First-principles data

formula	symmetry	system	functional	result	lab value
BeCN2	I-4m2	-	r²SCAN	density 2.15 g/cm³; energy above the convex hull of competing phases -25 meV/atom; E_coh per atom 5.79 eV per atom	-
VPtBe	P63/mmc	no spin	r²SCAN	density 11.73 g/cm³; E_coh per atom 5.30 eV per atom; total DOS at the Fermi energy 0.44 per eV per atom	-
CoFe2CrO6	R32	-	r²SCAN+U	density 5.47 g/cm³; energy above the convex hull of competing phases 53 meV/atom	-
orthorhombic K3AsTe4	Pnma	-	r²SCAN+rVV10	density 3.79 g/cm³; energy above the convex hull of competing phases 53 meV/atom; E_coh per atom 2.72 eV per atom	-
hexagonal SnCoSc	P6_3mc	-	r²SCAN	density 6.72 g/cm³; energy above the convex hull of competing phases 43 meV/atom; E_coh per atom 4.43 eV per atom; total DOS at the Fermi energy 0.47 per eV per atom	-
tetragonal SnBaK2Se4	I-42d	-	GGA-PBE	density 3.97 g/cm³; E_coh per atom 3.36 eV per atom	SnBaK2Se4 (trigonal): density = 4.142 g/cm³ (single crystal, 153 K, calculated from X-ray cell)
monoclinic GeSiTe3	C2/m	-	vdW-DF3-opt2	density 4.47 g/cm³	-
monoclinic Hf3LuN5	Cm	-	r²SCAN+rVV10	density 10.86 g/cm³; energy above the convex hull of competing phases 66 meV/atom; E_coh per atom 7.35 eV per atom	-
rhombohedral SnSrN2	R-3m	-	r²SCAN	density 6.74 g/cm³; energy above the convex hull of competing phases 81 meV/atom; E_coh per atom 4.07 eV per atom	-
cubic Be5Pd	F-43m	-	r²SCAN	density 4.72 g/cm³; E_coh per atom 4.17 eV per atom; total DOS at the Fermi energy 0.15 per eV per atom	Be5Pd (phase not stated): density = 4.67 g/cm³ (X-ray density)
HfRuTe	F-43m	no spin	GGA-PBE	density 10.82 g/cm³; E_coh per atom 5.79 eV per atom; total DOS at the Fermi energy 0.01 per eV per atom	-
tetragonal RbLaSiC4N8	I-4	-	r²SCAN	density 2.75 g/cm³; energy above the convex hull of competing phases 23 meV/atom; E_coh per atom 5.82 eV per atom	-
tetragonal Ti2PbBaO6	I4mm	-	r²SCAN	density 6.83 g/cm³; energy above the convex hull of competing phases 5 meV/atom; E_coh per atom 6.10 eV per atom	-
hexagonal Rb3P (rubidium phosphide)	P6_3/mmc	-	GGA-PBE	density 2.83 g/cm³; E_coh per atom 1.60 eV per atom; total DOS at the Fermi energy 0.05 per eV per atom	-
tetragonal Mn24Na5O48	P4/m	-	r²SCAN	density 4.51 g/cm³; energy above the convex hull of competing phases 9 meV/atom; E_coh per atom 4.90 eV per atom; total DOS at the Fermi energy 0.16 per eV per atom	-
triclinic Sc5LiS8	P-1	-	r²SCAN	density 2.82 g/cm³; E_coh per atom 5.38 eV per atom	-